DFT results

DFT (r2SCAN) predicts that Re on Ga's site in wurtzite GaN [P63mc] (charge 0) has a 3-atom average of the N net atomic charge (Bader) at 2.0 Å from the defect center of -1.52 e, a Bader charge of one N atom 2.1 Å from the defect center of -1.52 e, a Bader charge of one N atom 3.0 Å from the defect center of -1.61 e, a 3-atom average of the Ga net atomic charge (Bader) at 3.1 Å from the defect center of 1.61 e, a 6-atom average of the Ga net atomic charge (Bader) at 3.2 Å from the defect center of 1.60 e and a 2-atom average of the Ga net atomic charge (Bader) at 3.3 Å from the defect center of 1.61 e.
DFT (r2SCAN) predicts that a N vacancy next to Al-site Sc in Al1 N1 (charge +3, atom: N with 3 Al at 1.88 to 1.89 Å and 1 Sc at 2.00 Å, 2.0 Å from the defect) has a ground-state Bader charge of N of -2.19 e and a Δq_Bader(N) relative to the pristine bulk of 0.21 e.
r²SCAN on r²SCAN+rVV10 geometries predicts that an N atom (in C4H13N2Si; bonded to 2 C and Si; one of 2 alike) of the adsorbed product of the step O-H* + SiH(NMe2)3 → O-SiH(NMe2)2* + HNMe2 on (0001)-oriented wurtzite-phase ZnO, surface-hydroxylated to 5.6 bridging OH groups/nm² (adsorbed at a surface density of 0.92 × 10¹⁴ per cm²) (remark: the slab has an unscreened polarization field; the product may have lower forms) has a ground-state Bader charge of N of -1.53 e, a N Bader charge (core-hole state, incl. hole charge) of -1.32 e, a screening electrons gained by the adsorbate with the core hole (Bader count, which overstates charge transfer) of 0.12 and a peak-to-peak variation of the initial-state nitrogen 1s shift among like atoms of 0.13 eV.
r²SCAN on r²SCAN+rVV10 geometries gives an N atom (bonded to 2 H and C, and to Si of the surface) of intact adsorbed aniline on clean, dimerized Si0.5Ge0.5(100) with p(2x2) dimer buckling (adsorbed at a surface density of 0.82 × 10¹⁴ per cm²) (remark: one random arrangement of the alloy) a ground-state Bader charge of N of -1.41 e, a N Bader charge (core-hole state, incl. hole charge) of -1.37 e and a screening electrons gained by the adsorbate with the core hole (Bader count, which overstates charge transfer) of 0.23.
r²SCAN on r²SCAN+rVV10 geometries predicts that an N atom (in C2H6GaN; bonded to 2 C and Ga; accepting an H bond from O) of the adsorbed product of the step O-Ga(NMe2)2* + H → O-Ga(NMe2)* + HNMe2 (earlier: Ga(NMe2)3 monomer binds at O-H and loses NMe2 as HNMe2) on α-cristobalite SiO2 (101) with silanol number α_OH = 4.9 nm⁻² (single silanols) (adsorbed at a surface density of 0.61 × 10¹⁴ per cm²) (remark: the product may have lower forms) has a ground-state Bader charge of N of -1.20 e, a N Bader charge (core-hole state, incl. hole charge) of -1.17 e, a local spin magnetic moment on N in the ground state of 0.15 μB, a local spin moment of N in the presence of the core hole of 0.06 μB and a screening electrons gained by the adsorbate with the core hole (Bader count, which overstates charge transfer) of 0.22.
r²SCAN on r²SCAN+rVV10 geometries predicts that an N atom (bonded to 2 C and Hf; one of 2 alike) of intact adsorbed Hf(NEtMe)4 on clean Si(100)-p(2×2) with buckled dimers (adsorbed at a surface density of 0.42 × 10¹⁴ per cm²) has a ground-state Bader charge of N of -1.26 e, a N Bader charge (core-hole state, incl. hole charge) of -1.19 e and a screening electrons gained by the adsorbate with the core hole (Bader count, which overstates charge transfer) of 0.30.
r²SCAN on r²SCAN+rVV10 geometries gives a surface N atom (bonded to H and 2 Si; 0.3 Å below the adsorbate-free surface's top heavy atom) beside reacted Ta(NMe2)5 (split into C8H23N4Ta (on N and Si), H (on N) and C2H6N (on Si)) on bare β-Si3N4(0001) (coverage 0.67 per nm²) (remark: the surface is metastable, as it has a lower form; other products may be lower) a ground-state Bader charge of N of -1.96 e and a N Bader charge (core-hole state, incl. hole charge) of -1.57 e.
DFT (r2SCAN) predicts that an N atom (bonded to 2 Ti at 2.10 to 2.16 Å and 3 Zr at 2.16 to 2.26 Å; 2.4 Å from the defect's centre; 1.3 Å outside the electrode's outer plane that the polarization points towards) at a Ti vacancy (in the electrode's outer plane that the polarization points towards) in a stack of o-phase Hf0.5Zr0.5O2 MIM stack with TiN(111) as both electrodes (remark: one small model of the interface; atoms move off their sites; the stack's own moments are left out) has a ground-state Bader charge of N of -1.83 e.
r²SCAN on r²SCAN+rVV10 geometries predicts that an N atom (in C7H12NOZr; bonded to 2 C and Zr; accepting an H bond from O) of the adsorbed product of the step O-Zr(C5H5)(NMe2)2* + H2O → O-Zr(C5H5)(NMe2)(OH)* + HNMe2 (earlier: ZrCp(NMe2)3 binds at O-H and loses NMe2 as HNMe2) on (0001) face of hexagonal-phase La2O3 after hydroxylation, with OH at an areal density of 10.0 nm⁻² (adsorbed at a surface density of 0.83 × 10¹⁴ per cm²) (remark: one of several forms of this termination; the surface is metastable, as it has a lower form; the product may have lower forms; a little less sure, as it converged slowly) has a N Bader charge (core-hole state, incl. hole charge) of -1.21 e and a screening electrons gained by the adsorbate with the core hole (Bader count, which overstates charge transfer) of 0.18.
r²SCAN on r²SCAN+rVV10 geometries predicts that an N atom (bonded to 2 C and Zr, and to Zr of the surface; one of 2 alike) of intact adsorbed Zr(NEtMe)4 on hydroxyl-covered monoclinic ZrO2(-111) with a bridging OH density of 4.5 × 10¹⁴ cm⁻² (adsorbed at a surface density of 0.75 × 10¹⁴ per cm²) (remark: a bond of the surface opens) has a ground-state Bader charge of N of -1.23 e, a N Bader charge (core-hole state, incl. hole charge) of -1.18 e, a screening electrons gained by the adsorbate with the core hole (Bader count, which overstates charge transfer) of 0.20 and a peak-to-peak variation of the initial-state nitrogen 1s shift among like atoms of 0.05 eV.